DFT results

Q: What does hybrid DFT (HSE06) give for Li_Hg in SrHg2O2Cl2 [P21/c] (at (0.4, 0.67, 0.37) on a 4e lattice site)?
A: The transition level above valence band (0/-1) is 0.96 eV and the transition level below conduction band (0/-1) is 2.12 eV.

Task: estimate the r2SCAN with HSE06 band edges result for V_As in CdSiAsP [I212121] (remark: further charges may be stable).
Answer: transition level above valence band (+3/+1) 0.06 eV, transition level below conduction band (+3/+1) 1.78 eV, transition level above valence band (+1/0) 0.54 eV, transition level below conduction band (+1/0) 1.31 eV, transition level above valence band (0/-1) 0.86 eV and transition level below conduction band (0/-1) 0.98 eV

Q: What does r2SCAN with HSE06 band edges give for Li_Ca in CaHfS3 [Pnma] (remark: further charges may be stable)?
A: The transition level above valence band (+3/-1) is 0.32 eV and the transition level below conduction band (+3/-1) is 2.02 eV.

Q: What does DFT (r2SCAN) give for N on O's site next to a vacancy of Al in theta-Al2O3 [C2/m] (remark: N_O–v_Al(+4) may not be converged; N_O–v_Al can rearrange into a lower defect)?
A: The transition level above valence band (+4/+3) is -0.47 eV.

Task: estimate the hybrid DFT (HSE06) result for V_C in LiB13C2 [Imma].
Answer: transition level above valence band (+2/+1) 0.06 eV, transition level below conduction band (+2/+1) 3.33 eV, transition level above valence band (+1/0) 0.39 eV, transition level below conduction band (+1/0) 3.01 eV, transition level above valence band (0/-1) 1.30 eV and transition level below conduction band (0/-1) 2.09 eV

Task: estimate the PBE0 result for the Ga_Si–S_O complex in low quartz (SiO2).
Answer: transition level above valence band (+2/+1) 1.75 eV, transition level above valence band (+1/0) 2.54 eV and transition level above valence band (0/-1) 3.25 eV

Q: What does DD-RSH-CAM give for Li on Mg's site in NiAs-type MgTe [P63/mmc]?
A: The transition level above valence band (0/-1) is 0.02 eV and the transition level below conduction band (0/-1) is 1.66 eV.

Q: What does hybrid DFT (HSE06) give for S_i in HgCd3S4 [P-43m]?
A: The transition level above valence band (+2/+1) is 0.46 eV, the transition level below conduction band (+2/+1) is 1.20 eV, the transition level above valence band (+1/0) is 0.60 eV and the transition level below conduction band (+1/0) is 1.06 eV.

Task: estimate the hybrid DFT (HSE06) result for H_i in YAgMgF6 [P42nm].
Answer: transition level above valence band (+1/-1) 2.97 eV and transition level below conduction band (+1/-1) 1.96 eV

Q: What does r2SCAN with HSE06 band edges give for Zr on Dy's site in Sr2DyNbO6 [P21/c] (remark: further charges may be stable; 4f levels left out)?
A: The transition level above valence band (+1/0) is 4.34 eV and the transition level below conduction band (+1/0) is 0.53 eV.

Q: What does r2SCAN with HSE06 band edges give for As_O in Pb2ZrTiO6 [R3m] (on the 9b lattice site at 0.18, 0.82, 0.8) (remark: further charges may be stable)?
A: The transition level above valence band (+3/-1) is 2.14 eV and the transition level below conduction band (+3/-1) is 1.74 eV.

Task: estimate the r2SCAN with HSE06 band edges result for N on O's site in Pb2NbO2(SeO3)2Cl [P21] (site 2a at 0.44 0.22 0.37) (remark: further charges may be stable).
Answer: transition level above valence band (+3/0) 1.36 eV, transition level below conduction band (+3/0) 2.23 eV, transition level above valence band (0/-1) 1.41 eV and transition level below conduction band (0/-1) 2.19 eV

Task: estimate the DD-RSH-CAM result for Li on Zn's site in Cd4ZnSe5 [R3m] (remark: further charges may be stable).
Answer: transition level above valence band (+1/-1) 0.45 eV and transition level below conduction band (+1/-1) 1.63 eV

Task: estimate the hybrid DFT (HSE06) result for O_i in Bi2O2(SO4) [C2/c] (remark: further charges may be stable).
Answer: transition level above valence band (+2/0) 0.34 eV, transition level below conduction band (+2/0) 3.70 eV, transition level above valence band (0/-2) 1.80 eV and transition level below conduction band (0/-2) 2.24 eV

Q: What does hybrid DFT (HSE06) give for Mg_i in MgSO4 [Pnma] (remark: further charges may be stable)?
A: The transition level above valence band (+2/0) is 4.58 eV and the transition level below conduction band (+2/0) is 3.27 eV.

Q: What does DD-RSH-CAM give for V_N in Mg4TiN4 [P-1] (Wyckoff position 2i (0.34, 0.32, 0.53))?
A: The transition level above valence band (+3/+2) is 0.73 eV, the transition level below conduction band (+3/+2) is 2.52 eV, the transition level above valence band (+2/+1) is 1.54 eV, the transition level below conduction band (+2/+1) is 1.71 eV, the transition level above valence band (+1/0) is 3.00 eV and the transition level below conduction band (+1/0) is 0.25 eV.

Q: What does DD-RSH-CAM give for H_i in Ba3W2O9 [R-3c]?
A: The transition level above valence band (+1/-1) is 5.05 eV and the transition level below conduction band (+1/-1) is 1.41 eV.

Task: estimate the DD-RSH-CAM result for B_Si in zinc-blende GeSi.
Answer: transition level above valence band (0/-1) 0.03 eV and transition level below conduction band (0/-1) 0.97 eV

Q: What does hybrid DFT (HSE06) give for Pr_Mg in low clinoenstatite MgSiO3 (at (0.24, 0.01, 0.46) on a 4e lattice site) (remark: 4f levels left out)?
A: The transition level above valence band (+1/-1) is 5.77 eV and the transition level below conduction band (+1/-1) is 0.96 eV.

Q: What does PBE0 give for Sc on Al's site next to a vacancy of N in wurtzite AlN [P63mc] (remark: at or just beyond a band edge in HSE06)?
A: The transition level above valence band (-2/-3) is 6.08 eV and the transition level below conduction band (-2/-3) is 0.24 eV.

Task: estimate the DD-RSH-CAM result for O vacancy in Sr2ZnPdO5 [Cmc21] (site 4a at 0 0.36 0.68) (remark: further charges may be stable).
Answer: transition level above valence band (+2/+1) 0.15 eV, transition level below conduction band (+2/+1) 2.80 eV, transition level above valence band (+1/0) 1.64 eV and transition level below conduction band (+1/0) 1.30 eV

Q: What does r2SCAN with HSE06 band edges give for H_i in Ba2Sc2(B2O5)(BO3)2 [C2/c]?
A: The transition level above valence band (+1/-1) is 3.42 eV and the transition level below conduction band (+1/-1) is 1.90 eV.

Q: What does r2SCAN with HSE06 band edges give for interstitial O in YCo3O6 [C2/m] (remark: further charges may be stable)?
A: The transition level above valence band (0/-1) is 2.09 eV, the transition level below conduction band (0/-1) is 2.08 eV, the transition level above valence band (-1/-2) is 2.69 eV and the transition level below conduction band (-1/-2) is 1.48 eV.

Q: What does hybrid DFT (HSE06) give for V_O in cubic antiperovskite K3OI (remark: further charges may be stable)?
A: The transition level above valence band (+2/+1) is 0.56 eV, the transition level below conduction band (+2/+1) is 1.81 eV, the transition level above valence band (+1/0) is 1.98 eV and the transition level below conduction band (+1/0) is 0.39 eV.

Q: What does r2SCAN with HSE06 band edges give for Nb_Ti in SrTiO3 [P4mm] (remark: By its imaginary polar vibration the perfect crystal would distort at 0 K, and these numbers are for the undistorted form)?
A: The transition level above valence band (+1/0) is 3.36 eV and the transition level below conduction band (+1/0) is 0.00 eV.

Q: What does hybrid DFT (HSE06) give for V_O in monoclinic Bi4Ti3O12 (2a site at (0.57, 0.46, 0.67)) (remark: further charges may be stable)?
A: The transition level above valence band (+2/0) is 3.00 eV and the transition level below conduction band (+2/0) is 0.83 eV.

Task: estimate the DD-RSH-CAM result for O_i in Rh2O3(II)-type In2O3.
Answer: transition level above valence band (+2/0) 1.56 eV and transition level below conduction band (+2/0) 1.81 eV

Task: estimate the r2SCAN with HSE06 band edges result for F_O in Hf3ZrO8 [P1] (1a site at (0.34, 0.64, 0.6)).
Answer: transition level above valence band (+1/0) 5.08 eV and transition level below conduction band (+1/0) 0.71 eV

Task: estimate the r2SCAN+rVV10 with HSE06 band edges result for Ta_Ge in Ge4Se3S [P-1] (Wyckoff position 2i (0.24, 0.62, 0.62)).
Answer: transition level above valence band (0/-1) 0.97 eV, transition level below conduction band (0/-1) 0.48 eV, transition level above valence band (-1/-2) 1.24 eV and transition level below conduction band (-1/-2) 0.21 eV

Q: What does DD-RSH-CAM give for N_O in Pb2(BO3)Br [P321]?
A: The transition level above valence band (+1/0) is 1.01 eV, the transition level below conduction band (+1/0) is 4.24 eV, the transition level above valence band (0/-1) is 2.33 eV and the transition level below conduction band (0/-1) is 2.93 eV.

Q: What does DFT (r2SCAN) give for the F_O–F_O complex in C-type Sc2O3?
A: The transition level above valence band (+2/0) is 4.22 eV, the transition level above valence band (0/-1) is 4.49 eV and the transition level above valence band (-1/-2) is 4.79 eV.

Q: What does hybrid DFT (HSE06) give for F on S's site in Zn3P2S8 [P-4n2] (site 8i at 0.03 0.24 0.37)?
A: The transition level above valence band (+1/-1) is 2.00 eV and the transition level below conduction band (+1/-1) is 1.46 eV.